First-principles data

C-type Y2O3, Ti_Y, on the 8a site with 6 O neighbours at a mean 2.28 Å; r2SCAN with HSE06 band edges (remark: the carriers may be the host's own; a charge may not be stable; a further charge may be stable; this method missed its lab check); lowest stable charge -1 e
ferroelectric orthorhombic HfO2, Ar_i; DD-RSH-CAM (remark: the carriers may be the host's own; a lower state may be missing; a further charge may be stable; this method missed its lab check); lowest stable charge -2 e
ferroelectric orthorhombic ZrO2, Pt_Zr; HSE06 (remark: a further charge may be stable); lowest stable charge -4 e
4H-SiC [#186], Ni_C, on the 2a site with 4 Si neighbours at a mean 1.89 Å; DD-RSH-CAM (remark: a charge may not be stable; this method missed its lab check); lowest stable charge -2 e
monoclinic YAl3N4 [#8], Cu_Al, an ordered alloy, on the 2a site with 4 N neighbours at a mean 1.96 Å; DD-RSH-CAM (remark: a further charge may be stable; this method missed its lab check); lowest stable charge -2 e
zinc-blende GeSi, Pd_Ge; HSE06 (remark: a further charge may be stable; a charge may not be stable); lowest stable charge -2 e
hexagonal La2O3 [#164], Rh_La; r2SCAN with HSE06 band edges; lowest stable charge -4 e
α-Si3N4 [P31c], Br on N's site, on the 6c site with 3 Si neighbours at a mean 1.73 Å; r2SCAN with HSE06 band edges (remark: a charge may not be stable; the carriers may be the host's own); lowest stable charge -3 e